First-principles data

DFT-r2SCAN run on TmPdIn (P-62m) finished: plasma frequency along the a axis = 3.0 eV, ħω_p,c = 5.4 eV
PBEsol + SOC run on CaPt3P (P4/nmm) finished: plasma frequency ωp = 3.5 eV, RMS Fermi speed = 0.42 ×10⁶ m/s, density of states at the Fermi level for both spins = 0.45 per eV per atom, electron–phonon coupling constant λ = 0.82, λtr = 0.72, phonon energy at which the cumulative transport electron-phonon coupling reaches half its total = 9.1 meV
DFT-r2SCAN run on SrPdCd2 (Cmcm) finished: plasma frequency ωp = 4.6 eV, RMS Fermi speed = 0.58 ×10⁶ m/s, density of states at the Fermi level for both spins = 0.57 per eV per atom, electron–phonon coupling constant λ = 0.43, λtr = 0.41, phonon energy at which the cumulative transport electron-phonon coupling reaches half its total = 9.7 meV
PBEsol + SOC run on TaTe3 (Cmcm) finished: plasma frequency ωp = 2.9 eV, RMS Fermi speed = 0.44 ×10⁶ m/s, density of states at the Fermi level for both spins = 0.43 per eV per atom, electron–phonon coupling constant λ = 0.39, λtr = 0.38, phonon energy at which the cumulative transport electron-phonon coupling reaches half its total = 12 meV
PBEsol + SOC run on YScAu4 (P4/mmm) finished: plasma frequency along the a axis = 4.5 eV, ħω_p,c = 3.7 eV
DFT-r2SCAN run on L12 Cu3Al (Pm-3m) finished: plasma frequency ωp = 9.0 eV, RMS Fermi speed = 1.15 ×10⁶ m/s, ω_log = 17 meV, λ-weighted rms phonon frequency √⟨ω²⟩ = 22 meV, product λ⟨ω²⟩ of electron-phonon coupling strength and mean-square phonon energy = 130 meV², λ-weighted median phonon energy = 17 meV
PBEsol + SOC run on C11b TaNi2 finished: plasma frequency ωp = 4.2 eV, RMS Fermi speed = 0.44 ×10⁶ m/s, ω_log = 15 meV, λ-weighted rms phonon frequency √⟨ω²⟩ = 18 meV, product λ⟨ω²⟩ of electron-phonon coupling strength and mean-square phonon energy = 100 meV², λ-weighted median phonon energy = 18 meV
DFT-PBEsol run on K2NiF4-type Sr2FeO4 finished: spin-resolved plasma frequency (majority channel) = 2.6 eV, majority-spin density of states at the Fermi level = 0.065 per eV per atom, EPC constant λ (majority spin) = 0.43, electron–phonon transport coupling constant λtr for majority-spin carriers = 0.76, Drude plasma energy ħω_p in the minority-spin channel = 1.4 eV, minority-spin DOS at EF = 0.37 per eV per atom
DFT-r2SCAN run on YMgZn (P-62m) finished: plasma frequency along the a axis = 2.6 eV, ħω_p,c = 4.8 eV
DFT-r2SCAN run on LaMg7Zn5 (Imm2) finished: plasma frequency ωp = 4.5 eV, RMS Fermi speed = 0.75 ×10⁶ m/s, ω_log = 15 meV, λ-weighted rms phonon frequency √⟨ω²⟩ = 19 meV, product λ⟨ω²⟩ of electron-phonon coupling strength and mean-square phonon energy = 90 meV², λ-weighted median phonon energy = 14 meV
PBEsol + SOC run on LiCaPb (P-6m2) finished: plasma frequency ωp = 2.1 eV, RMS Fermi speed = 0.37 ×10⁶ m/s, density of states at the Fermi level for both spins = 0.32 per eV per atom, electron–phonon coupling constant λ = 0.28, λtr = 0.30, phonon energy at which the cumulative transport electron-phonon coupling reaches half its total = 8.6 meV
DFT-r2SCAN run on monoclinic tungsten diphosphide finished: plasma frequency ωp = 2.9 eV, RMS Fermi speed = 0.45 ×10⁶ m/s, density of states at the Fermi level for both spins = 0.24 per eV per atom, electron–phonon coupling constant λ = 0.37, λtr = 0.38, phonon energy at which the cumulative transport electron-phonon coupling reaches half its total = 25 meV
DFT-r2SCAN run on Sc4Ni3Rh (Pmmm) finished: plasma frequency ωp = 5.8 eV, RMS Fermi speed = 0.58 ×10⁶ m/s, density of states at the Fermi level for both spins = 0.60 per eV per atom, electron–phonon coupling constant λ = 0.24, λtr = 0.28, phonon energy at which the cumulative transport electron-phonon coupling reaches half its total = 14 meV
DFT-r2SCAN run on lanthanum nickel carbide (Amm2) finished: plasma frequency along the a axis = 3.8 eV, plasma frequency along the b axis = 3.0 eV, ħω_p,c = 2.6 eV
DFT-r2SCAN run on Ti3AlC4 (Pm-3m) finished: plasma frequency ωp = 4.7 eV, RMS Fermi speed = 0.51 ×10⁶ m/s, density of states at the Fermi level for both spins = 0.34 per eV per atom, electron–phonon coupling constant λ = 0.42, λtr = 0.42, phonon energy at which the cumulative transport electron-phonon coupling reaches half its total = 39 meV
DFT-r2SCAN run on SmCuSn (P63mc) finished: plasma frequency along the a axis = 2.1 eV, ħω_p,c = 1.2 eV